Simulation summary

CsBePaS4 in P21/m by r2SCAN+rVV10 shifted to the HSE06 gap -> static index of refraction (electronic only) 2.52, ε_inf 6.35, real part of the complex refractive index at 589 nm 3.07, optical anisotropy Δn in the long-wavelength limit 0.237, birefringence at 589 nm 0.925, direct optical absorption onset E_onset at 1 μm⁻¹ 2.05 eV
Ca4Ni3Cu in Pmm2, #25 by r2SCAN -> volume 22.2 Å3/atom
BaSiSe3 in P21/c, #14 by r2SCAN+rVV10 -> calculated band gap Eg 2.64 eV
Tl2BiPuSe4 in P2/m by r2SCAN+rVV10 shifted to the HSE06 gap -> n (λ = 589 nm, E at 51° to a) 4.02, index of refraction at 589 nm for light polarized 33° from the c-axis 4.10, refractive index at 589 nm for light polarized along b 4.15
Sr2ScAu4Ga3 in P-4m2, #115 by r2SCAN -> hyperbolic bandwidth 0.00 eV, interband ε2 averaged over 800–2500 nm 40
BaCaMgAsP in Cmc21, #36 by r2SCAN+rVV10 -> ratio of bulk modulus to shear modulus 1.54, P-wave velocity VP 4.78 km s⁻¹, transverse sound velocity 2.82 km s⁻¹, Debye sound velocity vD 3.12 km s⁻¹, Debye temperature TD 309 K, κph,min 0.64 W/m·K
LaScAl4 in R-3m, #166 by r2SCAN -> real relative permittivity (n² − k²) at 633 nm -2.8, imaginary permittivity ε″ at 633 nm 29
Sn4SbAs5 in I4/mmm, #139 by r2SCAN -> interband ε2 at 3 eV 11, interband ε2 at 5 eV 1.8